Crystal & System & Functional & Remark & Result \\
\hline
carbon at the coincidence-lattice interface of iridium (111) with the nitrogen-terminated (111) face of TiN & one solute atom per 1.02 nm², matched at 16:13 surface cells, rotated by 13.9°, TiN strained by 0.8% and 0.8% & r2SCAN meta-GGA & not checked against measurements; an idealized interface, with no sites tried inside the TiN & energy to move a solute from an interstitial site in bulk Ir to the TiN fracture surface (negative if bound) -1.65 eV \\
H at the coincidence-site interface formed by joining Ir(111) to Ti(0001) & one solute atom per 1.02 nm², matched at 16:13 surface cells, rotated by 13.9°, Ti strained by 2.7% and 2.7% & r2SCAN meta-GGA & not checked against measurements; an idealized interface, with no sites tried inside the Ti; the interface's composition is only metastable; a lower structure may exist; the conductor would break within itself first & energy to move a solute from an interstitial site in bulk Ir to the Ir fracture surface (negative if bound) -1.53 eV \\